{"compound": "Ca2Mg4Pd3Pt", "space_group": "Amm2", "method": "r²SCAN+SOC", "remark": "doubtful: it includes the strain energy of another functional's geometry", "alloy formation enthalpy from the I4/mmm parent compounds CaMg2Pt2 and CaMg2Pd2 [meV atom⁻¹]": -0.625}